HSE06 run on Mn4SnSe2Te3 (I-4m2) finished: magnetic moment per atom = 2.00 μ_B/atom
r²SCAN+D3(BJ) run on PdO2F2 (P-1), +2.4% biaxial strain in the (100) plane finished: average electron effective mass = 2.02 m_0
SCAN run on AlIn3N2Sb2 (Pmm2) (remark: doubtful: it includes the strain energy of another functional's geometry) finished: formation energy = 0.00 eV atom⁻¹
LDA run on Ni12Ta2Si7 (P-3) (remark: doubtful: it includes the strain energy of another functional's geometry) finished: formation energy = -0.58 eV atom⁻¹
rev-vdW-DF2 run on VTi3S3Se5 (P3m1), +3% uniaxial strain along [1-100], other dimensions held finished: mean NN distance = 2.506 Å, min. V–1NN distance = 2.424 Å, d_max from V to its first coordination shell = 2.455 Å
HSE06 run on BeGePSb (Cc) finished: formation energy = -0.14 eV atom⁻¹
B1WC run on GaAl5PAs2Sb3 (Cm) finished: calculated minimum vertical band gap = 1.413 eV
r2SCAN run on In4Al2Ba3 (C2/m) finished: bulk modulus K = 35 GPa
PBEsol run on U2N2Te (I4/mmm), +3.6% shear strain between [100] and [001] finished: average DOS within approximately ±0.2 eV of the Fermi level = 1.451 states/eV per atom, spin polarization around the Fermi energy = 97.91 %, maximum atom-resolved spin moment = 1.458 Bohr magnetons, E(ε) − E(0) = 2.820 meV/atom, shear component of the stress tensor = 1.375 GPa
LDA run on AgCuBr6 (R-3) finished: average DOS within approximately ±0.2 eV of the Fermi level = 1.382 states/eV per atom
HSE06 run on AlW4GeC2 (P-6m2) finished: average DOS within approximately ±0.2 eV of the Fermi level = 0.420 states/eV per atom, shear modulus (VRH average) = 104.2 GPa, Hill Young's modulus EH = 272.1 GPa, C11 = 352.0 GPa, C12 = 115.8 GPa, C13 = 202.6 GPa
PET-OMat-S (machine-learned potential) run on D022 Al3V (I4/mmm) finished: shear modulus (VRH average) = 88.98 GPa, Hill Young's modulus EH = 214.3 GPa, C11 = 210.0 GPa, C12 = 108.0 GPa, C13 = 51.90 GPa, C33 = 244.2 GPa
SevenNet-l3i5 (machine-learned potential) run on Hf2InYO7 (Imma) finished: bulk modulus K = 166 GPa
rev-vdW-DF2 run on CdCl2 (R-3m) finished: shear modulus (VRH average) = 10.72 GPa, Hill Young's modulus EH = 27.85 GPa, C11 = 55.26 GPa, C12 = 22.02 GPa, C13 = 12.27 GPa
rSCAN run on TlGeP (P3m1) finished: average volume per atom = 26.0 Å^3/atom
OFR2 run on Fe5Si (P-62m), +1% biaxial strain in the (0001) plane, other dimensions held finished: magnetic moment per atom = 1.11 μ_B/atom
LAK run on AlAsSiS (P3m1), +0.5% biaxial strain in the (0001) plane finished: absorption edge at α = 10 μm⁻¹ = 3.175 eV, 589 nm reflectivity = 23.59 %, real refractive index (589 nm) = 2.889, Im(ñ) at 589 nm = 0.000, real refractive index (193 nm) = 2.439, Im(ñ) at 193 nm = 1.800
EAM (force field) run on CuPt4Ni4 (I4/mmm), +1.5% biaxial strain in the (110) plane finished: E(ε) − E(0) = 2.402 meV/atom, average in-plane stress (tensile positive) = 2.013 GPa
r2SCAN run on AlCu4Y5 (P4/mmm), on the lattice of Sc5Cu4Al finished: bulk modulus K = 149 GPa
PBEsol run on Co3PtFe4 (C2/m) finished: formation energy = 0.00 eV atom⁻¹
CAM-B3LYP run on Ga2ScBN4 (R3m), on the lattice of ScAl2BN4 finished: calculated minimum vertical band gap = 7.297 eV
EAM (force field) run on AlAg2Cu5 (C2/m) finished: lowest optical phonon frequency at Γ (imaginary shown as negative) = 65.00 cm-1
r2SCAN run on PtCoO4 (I41md), spins ferromagnetic (remark: doubtful) finished: average DOS within approximately ±0.4 eV of the Fermi level = 0.407 states/eV per atom
r2SCAN run on CuHgAlSe3 (Cm) finished: calculated energy band gap = 0.19 eV
PET-OMat-S (machine-learned potential) run on Al2PdRhFe2Hf2 (P-4m2) finished: C44 = 82.33 GPa, Hill-averaged Poisson ratio = 0.323, isotropic aggregate VP = 5.122 km/s, vt (polycrystal) = 2.619 km/s, Debye temperature derived from elastic moduli = 355.6 K
PBEsol run on PtNb (Pmma), +2.4% shear strain between [010] and [001] finished: average DOS within approximately ±0.2 eV of the Fermi level = 0.841 states/eV per atom, Fermi velocity averaged over the Fermi surface = 4.088 10⁵ m/s, E(ε) − E(0) = 2.314 meV/atom, shear component of the stress tensor = 1.946 GPa
r2SCAN run on C4H5F2NO2 (P21/c) (remark: doubtful) finished: directional harmonic mean hole mass ⟨1/mh*⟩⁻¹ = 7.878 m_0
r2SCAN run on NiPtZr2Si2 (R3m) finished: Debye temperature derived from elastic moduli = 402.0 K
r²SCAN-L run on Co5USi3 (P4/mmm), +2.25% biaxial strain in the (001) plane finished: calculated energy band gap = 0.00 eV
PBEsol+DMFT run on RuNi3Co4 (P2/m) finished: max. long-lived d moment (PM state) = 1.051 Bohr magnetons, largest equal-time local magnetic moment of any d shell = 1.678 Bohr magnetons, effective mass enhancement = 2.277
PBEsol run on Ni4Co5WMo2 (Pmm2) finished: calculated energy band gap = 0.00 eV
BEEF-vdW run on PbPdBr6 (R-3m) finished: formation energy = -0.65 eV atom⁻¹